DFT results

crystal & space group & method & shear modulus [GPa] & Young's modulus [GPa] \\
\hline
monoclinic Cu$_{2}$HgGeSe$_{2}$S$_{2}$ & C2, No. 5 & DFT (r2SCAN) & 27 & 71 \\
orthorhombic CuAlSeS & Pmm2, No. 25 & r2SCAN+rVV10 & 34 & 89 \\
monoclinic Ge$_{3}$Se$_{4}$ & C2/m, No. 12 & r2SCAN+rVV10 & 25 & 65 \\
orthorhombic CrNiP & Pnma, No. 62 & DFT (r2SCAN) & 98 & 247 \\
Nb5N6 & P63/mcm & DFT (r2SCAN) & 166 & 419 \\
scheelite-type KTcO$_{4}$ & - & DFT (r2SCAN) & 13 & 33 \\
MoCrAl2B2 & Amm2 & DFT (PBEsol) & 145 & 353 \\
monoclinic Lu$_{2}$IrGe$_{2}$ & C2/m, No. 12 & DFT (r2SCAN) & 61 & 155 \\
ZrIrBi & F-43m & r2SCAN+rVV10 & 64 & 169 \\
triclinic MgSb$_{2}$(PO$_{4}$)$_{2}$(OH)$_{2}$ & P1, No. 1 & DFT (r2SCAN) & 17 & 43 \\
monoclinic Cu$_{5}$V$_{2}$O$_{10}$ & P2$_{1}$/c, No. 14 & r2SCAN+U & 36 & 90 \\
rhombohedral InGaSeS$_{2}$ & R3m, No. 160 & r2SCAN+rVV10 & 22 & 56 \\
orthorhombic SrAl$_{2}$SiO$_{3}$N$_{2}$ & P2$_{1}$2$_{1}$2$_{1}$, No. 19 & DFT (r2SCAN) & 69 & 176 \\
MgMnO$_{3}$ ilmenite & - & r2SCAN+U & 103 & 260 \\
BaSn & Cmcm & DFT (r2SCAN) & 18 & 45 \\
monoclinic C$_{6}$H$_{3}$O$_{4}$N$_{2}$Cl & P2$_{1}$/c, No. 14 & r2SCAN+rVV10 & 6 & 15 \\
Li5Ni3N3 & P-62m & DFT (r2SCAN) & 51 & 127 \\
dehydroxylated pyrophyllite (Al$_{2}$Si$_{4}$O$_{11}$) & P-1, No. 2 & r2SCAN+rVV10 & 38 & 93 \\
trigonal SrCo$_{2}$F$_{6}$ & P-31m, No. 162 & r2SCAN+U & 26 & 69 \\
monoclinic Pb$_{2}$SiSe$_{4}$ & P2$_{1}$/c, No. 14 & r2SCAN+rVV10 & 11.6 & 29 \\
monoclinic Zn$_{2}$TeO$_{5}$ & C2/c, No. 15 & DFT (r2SCAN) & 46 & 125 \\
tetragonal SrIr$_{2}$Ge$_{2}$ & I4/mmm, No. 139 & DFT (r2SCAN) & 73 & 177 \\
monoclinic LiFeOF$_{2}$ & C2/c, No. 15 & r2SCAN+U & 34 & 91 \\
tetragonal CoSn$_{2}$ & I4/mcm, No. 140 & DFT (r2SCAN) & 67 & 165 \\
tetragonal SrNb$_{4}$O$_{6}$ & P4/mmm, No. 123 & DFT (r2SCAN) & 119 & 299 \\
orthorhombic ZrMnSi$_{2}$ & Pbam, No. 55 & DFT (r2SCAN) & 107 & 255 \\
cubic NaSr$_{4}$B$_{3}$N$_{6}$ & Im-3m, No. 229 & DFT (r2SCAN) & 44 & 111 \\
cubic MnCo$_{3}$ & Fm-3m, No. 225 & DFT (r2SCAN) & 103 & 260 \\
La2Mn3Cu9As7 & P-6 & DFT (r2SCAN) & 46 & 120 \\
Ca4N2BrF & Pm & DFT (r2SCAN) & 30 & 71 \\
monoclinic (NH$_{4}$)$_{2}$(H$_{3}$PO$_{4}$)(SO$_{4}$) & Pc, No. 7 & r2SCAN+rVV10 & 11 & 29 \\
monoclinic AgPtO$_{2}$ & P2/m, No. 10 & DFT (r2SCAN) & 29 & 80 \\